Computed values

According to SevenNet-l3i5 (machine-learned potential), a V_Zn⁰ center in Zn₂CaP₂ (P3̄m1) (supercell size: 30 atoms, reference: pure elements) has a defect formation energy of 1.42 eV. At the MS-B86bl level, a neutral W vacancy in TiW2NbSe8 (P-6m2) (36-atom cell, from the pure elements) (remark: doubtful: it includes the strain energy of another functional's geometry) shows a defect formation energy of 4.86 eV. At the DFT (PBEsol) level, a Zn_Zr⁰ center in GaZnZr₄ (P4/mcc) (supercell size: 24 atoms, reference: pure elements) shows a defect formation energy of 0.85 eV. At the r2SCAN meta-GGA level, a V_Si⁰ center (site 2 of 4) in SnGe₁₁Si₄ (P1) (supercell size: 32 atoms, reference: pure elements) shows a defect formation energy of 2.95 eV. According to MACE-MPA-0+D3(BJ) (machine-learned potential), a V_In⁰ center (site 1 of 2) in Al₄In₃ScN₈ (C2) (supercell size: 32 atoms, reference: pure elements) (remark: doubtful: the cell, or its vacuum, may be too small for this result) has a defect formation energy of 4.76 eV. At the rev-vdW-DF2 level, a V_Se⁰ center in PtTi₃Se₆ (R3̄) (supercell size: 30 atoms, reference: pure elements) (remark: doubtful: it includes the strain energy of another functional's geometry) shows a defect formation energy of 2.65 eV. According to PET-OMat-S (machine-learned potential), a V_Si⁰ center (site 4 of 9) in Ge₇Si₉ (Cm) (48-atom supercell, Ge-rich conditions) has a defect formation energy of 3.45 eV. According to DFT (PBEsol), a V_Sn⁰ center (site 1 of 2) in HgSn₃Pb₂Te₆ (P1̄) (supercell size: 36 atoms, reference: pure elements) has a defect formation energy of 0.94 eV.